Within r2SCAN+rVV10, Sn at the S position (Sn<sub>S</sub>) in ordered GeSe<sub>0.75</sub>S<sub>0.25</sub> (P-1, triclinic) (an ordered alloy) is found to have a net atomic charge of Sn from Bader analysis, defect charge state +4 of 0.77 e, a net atomic charge of Sn from Bader analysis, defect charge state +2 of 0.59 e, a net atomic charge of Sn from Bader analysis, defect charge state 0 of 0.24 e, a net atomic charge of Sn from Bader analysis, defect charge state -1 of 0.10 e and a net atomic charge of Sn from Bader analysis, defect charge state -2 of 0.03 e.
Within r2SCAN+rVV10, a top Sn atom (originally bonded to 5 O and 1 F) carrying 1 Br (the surface has 1 F fewer) on fluorinated rutile SnO<sub>2</sub>(110) surface with F coverage of 9.3 nm⁻² (1.29 nm² cell) (remark: sensitive to the slab's thickness) is found to have an atoms-in-molecules (AIM) Bader charge of Sn of 2.42 e, a Sn atom outward displacement of 0.07 Å, a shortest Sn–surface bond length of 2.10 Å and a number of bonds anchoring the tin atom to the surface that remain of 5.